1. ordered Hf0.5Zr0.5O2 (Pc), nitrogen–gallium complex (N_O–Ga_Hf), polar orthorhombic phase, Hf and Zr in alternate (001) planes, charge +1, at a 3-fold site of O, C1 symmetry, local vibrational mode: the only one, mainly a stretch of O-N: PBEsol at r2SCAN's lattice (remark: its lab check passed, but had no case like this) mode frequency (harmonic) 1015 cm-1
2. a-InGaZnO4 surface at a coverage of 6.9 OH/nm², band of the rock of SiH2 bonded to two O (mixed with the skeletal bend at SiH2 bonded to two O; one mode per cell) at the reacting site after the step O-H* + O-SiH2(NEt2)* → (O)2SiH2* + HNEt2 (earlier: SiH2(NEt2)2 binds at O-H and loses NEt2 as HNEt2), 1.2 nm² cell: GGA-PBEsol (remark: such values missed their lab check in r2SCAN+rVV10; one small patch, and a learned potential made the glass; the product may have lower forms) harmonic normal-mode frequency 659 cm-1
3. α-cristobalite SiO2(101) with 4.9 single silanols per nm², band of the O-H stretch of hydrogen-bonded OH bonded to Hf and Si (one mode per cell) at the reacting site before the step O-HfBr3* + NH3 → O-HfBr2(NH2)* + HBr (earlier: HfBr4 binds at O-H and loses Br as HBr), 1.6 nm² cell: HSE06-D3(BJ) (remark: such values missed their lab check in r2SCAN+rVV10) harmonic normal-mode frequency 3635 cm-1
4. clean (-111) surface of HfO2 in the monoclinic phase, band of the skeletal bend at N bonded to two C, Hf and Si (mixed with the skeletal bend at Si bonded to two C, N and O; one mode per cell) at the reacting site after the step SiMe2(NMe2)2 → SiMe2(NMe2)* + NMe2*, 1.3 nm² cell: r2SCAN+rVV10 (remark: such values missed their lab check in r2SCAN+rVV10; the product may have lower forms) harmonic normal-mode frequency 418 cm-1, harmonic frequency with H replaced by D 369 cm-1
5. Mo(110) (clean), band of the scissor of CH2 bonded to three Mo (one mode per cell) at the reacting site after the step Me* → CH2* + H* (earlier: Me is adsorbed alone), 1.1 nm² cell: GGA-PBEsol (remark: such values missed their lab check in r2SCAN+rVV10; the product may have lower forms) harmonic normal-mode frequency 1397 cm-1
6. wurtzite gallium mononitride (P63mc), nitrogen–boron complex (N_i–B_Ga), charge 0, Cs symmetry, local vibrational mode: the 3rd highest of 10: HSE06 at r2SCAN's lattice mode frequency (harmonic) 809 cm-1
7. β-phase Si3N4 (0001) surface with areal densities of 6.0 NH2/nm² and 6.0 NH/nm², band of the rock of NH2 bonded to Si (5 modes per cell) at the reacting site before the step Mo(CO)6 → Mo(CO)5* + CO, 1.5 nm² cell: rev-vdW-DF2 (remark: such values missed their lab check in r2SCAN+rVV10) intensity-weighted average harmonic wavenumber 867 cm-1
8. zinc-blende Si0.5Ge0.5, vacancy–carbon complex (Va_Si–C_Si), an ordered alloy, charge +1, Cs symmetry, local vibrational mode: the highest of 3: r²SCAN (remark: the cell may be too small; may depend on the cell's size and k-points) mode frequency (harmonic) 545 cm-1, harmonic LVM frequency (defect carbon as ¹³C instead of ¹²C) 526 cm-1
9. wurtzite zinc monoxide, phosphorus-for-oxygen substitution (P_O), charge 0, Cs symmetry, local vibrational mode: the highest of 3, in a phonon gap: PBEsol at r2SCAN's lattice (remark: its lab check passed, but had no case like this; may depend on the cell's size and k-points) mode frequency (harmonic) 345 cm-1
10. Si(110) covered with hydrogen except at the reacting site, band of the Si-H stretch of SiH bonded to three Si (mixed with the Ge-H stretch of GeH3 bonded to Si; 3 modes per cell) at the reacting site after the step Ge2H6(g) → GeH3* + GeH3* (at two bonded surface atoms (bare Si and bare Ge)), 1.3 nm² cell: rev-vdW-DF2 (remark: the product may have lower forms) intensity-weighted average harmonic wavenumber 2082 cm-1
11. hydroxylated α-Al2O3(0001), with 15.3 bridging OH per nm², band of the O-H stretch of OH bonded to two Al (the lower in wavenumber of 2 such; one mode per cell) at the reacting site before the step Ru(chd)(CO)3 → Ru(chd)(CO)2* + CO (chd = 1,3-cyclohexadiene), 1.4 nm² cell: GGA-PBEsol (remark: such values missed their lab check in r2SCAN+rVV10) harmonic normal-mode frequency 3674 cm-1
12. β-gallium sesquioxide, hydrogen–lithium complex (H_i–Li_Ga), charge 0, at a 4-fold site of Ga, C1 symmetry, local vibrational mode: the 2nd highest of 2, a bend or wag of H across its bond to O: HSE06 at r2SCAN's lattice (remark: may lie within the host's longitudinal optical band) mode frequency (harmonic) 854 cm-1
13. (10-10) surface of AlN with one NH2 group bonded to each outermost aluminum and one hydrogen atom to each outermost nitrogen, band of the N-H stretch of hydrogen-bonded NH bonded to three Al (one mode per cell) at the reacting site after the step N-H* + N-Hf(NH2)3* → (N)2Hf(NH2)2* + NH3 (earlier: HfCl4 binds at N-H and loses Cl as HCl, then NH3 replaces the grafted group's Cl with NH2, releasing HCl (three times)), 0.9 nm² cell: r2SCAN+rVV10 (remark: the product may have lower forms) harmonic normal-mode frequency 3183 cm-1, harmonic frequency with H replaced by D 2325 cm-1
14. α-quartz GeO2 (P3121), F on O's site next to interstitial H, charge 0, C1 symmetry, local vibrational mode: the 2nd highest of 3, mainly a stretch of Ge-F, in a phonon gap: RPBE at r2SCAN's lattice (remark: its lab check passed, but had no case like this) mode frequency (harmonic) 634 cm-1
15. W(110) (clean), band of the umbrella of CH3 bonded to C (the higher in wavenumber of 2 such; one mode per cell) at the reacting site after the step Ru(dmbd)(CO)3 → Ru(dmbd)(CO)2* + CO* (dmbd = 2,3-dimethylbutadiene), 1.1 nm² cell: rev-vdW-DF2 (remark: such values missed their lab check in r2SCAN+rVV10; the product may have lower forms) harmonic normal-mode frequency 1356 cm-1
16. 4H-carborundum (P63mc), magnesium–gallium complex (Mg_Si–Ga_Si), 4H polytype, charge 0, Cs symmetry, local vibrational mode: the 2nd highest of 3, mostly of atoms other than the defect's Mg, in a phonon gap: r²SCAN (remark: its lab check passed, but had no case like this) mode frequency (harmonic) 652 cm-1, harmonic vibrational wavenumber after ²⁴Mg → ²⁶Mg substitution of the defect Mg atom 652 cm-1
17. zinc-blende ZnS(110) with 1 ML of H2S (one per surface Zn), one-third dissociated into SH and H, band of the wag of SH2 bonded to Zn (mixed with the rock of SH2 bonded to Zn; the higher in wavenumber of 2 such; one mode per cell) at the reacting site before the step S-H* + SiMe3(NMe2) → S-SiMe3* + HNMe2, 1.2 nm² cell: rev-vdW-DF2 harmonic normal-mode frequency 616 cm-1
18. cubic aluminium arsenide, silicon–carbon complex (Si_Al–C_As), charge 0, C3v symmetry, local vibrational mode: the 2nd highest of 5 found about its light atoms, 2-fold degenerate: HSE06 at r2SCAN's lattice (remark: further local modes may be missing) harmonic mode frequency ω (64-site supercell, Brillouin zone sampled at one point) 566 cm-1
19. periclase (magnesium monoxide), gallium–boron complex (Ga_Mg–B_Mg), charge 0, Cs symmetry, local vibrational mode: the 3rd highest of 3, mainly a stretch of Ga-B: PBEsol at r2SCAN's lattice (remark: its lab check passed, but had no case like this; may lie within the host's longitudinal optical band) mode frequency (harmonic) 697 cm-1
20. hafnon (hafnium(IV) silicate), vacancy–boron complex (Va_O–B_Si), charge +1, Cs symmetry, local vibrational mode: the 3rd highest of 3, in a phonon gap: RPBE at r2SCAN's lattice (remark: its lab check passed, but had no case like this) mode frequency (harmonic) 702 cm-1
21. bare Ru(0001), band of the wag of CH2 bonded to C and three Ru (2 modes per cell) at the reacting site after the step ZnEt* → Zn* + Et* (earlier: ZnEt2 dissociates at its bond to Et), 1.0 nm² cell: rev-vdW-DF2 (remark: such values missed their lab check in r2SCAN+rVV10; the product may have lower forms) intensity-weighted average harmonic wavenumber 1354 cm-1
22. rutile titanium(IV) oxide (P42/mnm), hydrogen–magnesium complex (H_i–Mg_Ti), charge -1, C1 symmetry, local vibrational mode: the highest of 2, mainly a stretch of O-H: PBEsol at r2SCAN's lattice (remark: the perfect host has unstable modes in r2SCAN) mode frequency (harmonic) 3346 cm-1
23. Cu(110) (clean), band of the rock of CH3 bonded to N (mixed with the antisymmetric N-C stretch of CH3 bonded to N; the 4th highest in wavenumber of 4 such; one mode per cell) at the reacting site after the step SiMe3(NMe2) → SiMe3* + NMe2*, 1.1 nm² cell: rev-vdW-DF2 (remark: such values missed their lab check in r2SCAN+rVV10; the product may have lower forms) harmonic normal-mode frequency 1012 cm-1
24. bare Rh(111), band of the antisymmetric C-H stretch of CH3 bonded to N (2 modes per cell) at the reacting site before the step NMe2* + H* → HNMe2 (earlier: HNMe2 dissociates at a bond to H), 1.0 nm² cell: GGA-PBEsol (remark: such values missed their lab check in r2SCAN+rVV10) intensity-weighted average harmonic wavenumber 2980 cm-1
25. cubic BAs (F-43m), Si on As's site next to interstitial H, charge 0, Cs symmetry, local vibrational mode: the highest of 9, mainly a stretch of B-H: RPBE at r2SCAN's lattice (remark: rough, as the stretch pulls hard on its neighbours) harmonic mode frequency ω (64-site supercell, Brillouin zone sampled at one point) 2537 cm-1
26. diamond-cubic germanium (Fd-3m), oxygen–gallium complex (O_i–Ga_Ge), at the measured lattice, charge -1, C1 but nearly Cs symmetry, local vibrational mode: the 2nd highest of 2: r²SCAN mode frequency (harmonic) 453 cm-1, harmonic mode frequency ω (64-site supercell, Brillouin zone sampled at one point) 449 cm-1, ω_harm (¹⁶O→¹⁸O at defect O) 437 cm-1
27. zinc-blende gallium monophosphide, silicon–nitrogen complex (Si_Ga–N_P), charge -1, Cs symmetry, local vibrational mode: the 5th highest of 8, mostly of atoms other than the defect's Si and N, in a phonon gap: r²SCAN (remark: its lab check passed, but had no case like this) mode frequency (harmonic) 317 cm-1, harmonic frequency with the defect's ²⁸Si replaced by ³⁰Si 316 cm-1